Gd3Pd5 (space group Cmcm); r2SCAN; density: 10.39 g/cm³; energy above competing phases: -9 meV/atom; cohesive energy: 4.94 eV/atom; states at Fermi level: 0.37 per eV per atom
Hf2ZrSb (space group Cmcm, orthorhombic); r2SCAN; density: 10.50 g/cm³; energy above competing phases: 8 meV/atom; cohesive energy: 5.73 eV/atom; states at Fermi level: 0.78 per eV per atom
CsPdAs (space group P21/c); r2SCAN; density: 5.69 g/cm³; energy above competing phases: 11 meV/atom; cohesive energy: 3.10 eV/atom; states at Fermi level: 0.23 per eV per atom
IrAl2 (space group Pnma, orthorhombic); r2SCAN; density: 9.24 g/cm³; cohesive energy: 5.61 eV/atom; states at Fermi level: 0.22 per eV per atom
Ba5Sb3 (space group P6_3/mcm, hexagonal); r2SCAN; density: 5.03 g/cm³; energy above competing phases: -33 meV/atom; cohesive energy: 3.48 eV/atom [measured: density = 5.25 g/cm³ (Mn5Si3 type, X-ray diffraction)]
Ba6VO8 (space group Fm-3m); r2SCAN; density: 5.54 g/cm³; energy above competing phases: 167 meV/atom; cohesive energy: 5.35 eV/atom
Ba3YMg4 (space group P4/mmm, tetragonal); r2SCAN; density: 3.30 g/cm³; energy above competing phases: 42 meV/atom; cohesive energy: 2.17 eV/atom; states at Fermi level: 0.70 per eV per atom
YSc3O6 (space group P2_1/m, monoclinic); r2SCAN+rVV10; density: 4.65 g/cm³; energy above competing phases: 29 meV/atom; cohesive energy: 7.30 eV/atom